Compound & Space group & Functional & Mean atomic volume [A^3/atom] \\
\hline
YFe₃ & R3̄m & r2SCAN+D4 & 16 \\